First-principles data

Formula & Space group & System & Method & Remark & Result & measured \\
\hline
SrTiN$_2$ & P4/nmm, tetragonal & - & revTPSS & - & formation energy -1.43 eV atom⁻¹ & - \\
Li11AuMo6O24 & P1 & - & HSE06 & - & calculated E$_g$ (direct) 4.54 eV; bandgap calculated with spin–orbit coupling (SOC) 4.33 eV; mass density 3.47 g/cc; energy relative to the most stable decomposition products 29 meV per atom & - \\
Ba2Nb2O7 & Imma & (110) surface & r2SCAN+rVV10 & - & surface energy σ 0.85 J/m² & - \\
BiAlO$_3$ & R-3, rhombohedral & - & HSE06 & - & calculated E$_{gap}$ 4.08 eV & - \\
Cu3Te2Se & P-3m1 & no spin & r2SCAN & - & mass density 6.37 g/cc; crystal binding energy relative to isolated atoms 3.25 eV atom⁻¹; Fermi-level density of states 0.408 per eV per atom & - \\
CoTiO3 & R-3 & - & r2SCAN+U & - & mass density 4.97 g/cc; energy relative to the most stable decomposition products -1 meV per atom & density 5 g/cm³ (rhombohedral, 298 K) \\
Ti$_4$Al$_2$Bi & P4/nmm, tetragonal & - & r2SCAN & - & energy relative to the most stable decomposition products 22 meV per atom; Fermi-level density of states 0.66 per eV per atom & - \\
AgCu3Al4O8 & R-3m & - & DD-r2SCANH with spin-orbit coupling & - & calculated E$_{gap}$ 3.72 eV & - \\
La2Rh2In & P4/mbm & - & r2SCAN & - & mass density 8.50 g/cc; energy relative to the most stable decomposition products 37 meV per atom; crystal binding energy relative to isolated atoms 5.00 eV atom⁻¹; Fermi-level density of states 0.56 per eV per atom & - \\
Ga3Al5O12 & C2/m & - & HSE06 & - & V/N 9.6 Å³/atom & - \\
Sn$_5$B$_2$O$_{13}$ & P2, monoclinic & - & r2SCAN & - & mass density 5.91 g/cc; energy relative to the most stable decomposition products 60 meV per atom; crystal binding energy relative to isolated atoms 5.26 eV atom⁻¹ & - \\
ThN$_2$ & C2/m, monoclinic & - & r2SCAN & - & max. atomic moment 0.24 μ_B; magnetization 0.00 T; energy gain of the FM state over the most stable alternative spin configuration -74 meV per magnetic atom & - \\
BiCdO2Cl & P21/m & (100) surface & r2SCAN+rVV10 & - & surface energy σ 0.50 J/m² & - \\
Cr$_5$Se$_8$ & C2/m, monoclinic & - & r2SCAN & - & mass density 4.96 g/cc; energy relative to the most stable decomposition products 14 meV per atom; crystal binding energy relative to isolated atoms 3.68 eV atom⁻¹; Fermi-level density of states 0.20 per eV per atom & - \\
Ca2Sm3Pt3 & P63/mcm & (0001) surface & r2SCAN & - & vacuum work function 2.72 eV & - \\
CsSi$_{27}$Sb$_3$ & Cmmm, orthorhombic & - & r2SCAN & - & elongation ratio of the Wulff shape 1.06; flatness of the Wulff polyhedron 4.66; largest {hkl} Wulff area fraction 72 %; weighted surface energy γ̄ (Wulff shape) 0.52 J/m²; E$_f$ of a 5 nm nanoparticle 0.113 eV atom⁻¹; Wadell sphericity of the Wulff polyhedron 0.62 & - \\
LuCuS$_2$ (011) & Pnma, orthorhombic & - & r2SCAN & perhaps lowered by a distortion & surface energy σ 0.60 J/m² & - \\
Ba$_8$Hf$_3$Sb$_4$O$_{24}$ (211) & Pm-3m, cubic & - & r2SCAN & - & surface energy σ 1.70 J/m² & - \\
Pd2AuIn & I4/mmm & - & r2SCAN & - & calculated E$_{gap}$ 0.00 eV & - \\
CsTaMoSe2S2 & Pmm2 & - & r2SCAN+rVV10 & - & formation energy -1.20 eV atom⁻¹ & - \\
Na$_2$BiTaO$_6$ & P2$_1$/c, monoclinic & - & G₀W₀@r2SCAN & - & calculated G0W0 band gap 3.06 eV & - \\
Hf10PdC8S4 & P2/m & - & r2SCAN & - & bulk modulus K 161 GPa & - \\
LaScGe (001) & Pnma, orthorhombic & - & r2SCAN & - & surface energy σ 1.11 J/m² & - \\
Fe$_4$BP$_2$ & I4/mcm, tetragonal & - & r2SCAN & - & formation energy -0.21 eV atom⁻¹ & - \\